K₃HoBr₆ (space group P2₁/c); r²SCAN+rVV10; conduction-band effective mass along b 4.6 m_e; electron mass 14° off the c-axis 8.8 m_e; effective electron mass at 14° to the a* axis 15 m_e
C₂₀H₁₆Cl₂O₄S₂ (space group P-1); r²SCAN+rVV10; effective mass of electrons at an angle of 7° to [011] 3.9 m_e; effective mass of electrons at an angle of 24° to [1−11] 19 m_e; effective electron mass at 16° to the a* axis 32 m_e
AuInSe₂ (space group I-42m); r²SCAN+rVV10; in-plane (ab) electron effective mass 0.42 m_e; m_e*[001] 0.41 m_e
alpha-HoSF; r²SCAN; in-plane (ab) electron effective mass 0.30 m_e; m_e*[001] 0.92 m_e
La₂NiSnO₆ (space group P2₁/c); r²SCAN+U; electron effective mass m_e* at 3° from the (001) normal 1.6 m_e; conduction-band effective mass along b 3.1 m_e; electron effective mass along a direction 3° from [100] 3.3 m_e
BaAl2Sb2O7 (space group R32); r²SCAN; in-plane (ab) electron effective mass 0.60 m_e; m_e*[001] 26 m_e
Ce₂SF₄ (space group R-3m); r²SCAN+U; m_e*[001] 28 m_e
C₁₈H₁₃Cl₂NO₂ (space group P-1); r²SCAN+rVV10; effective mass of electrons at an angle of 20° to [1−10] 4.8 m_e; effective mass of electrons at an angle of 13° to [11−1] 10 m_e; effective mass of electrons at an angle of 6° to [111] 27 m_e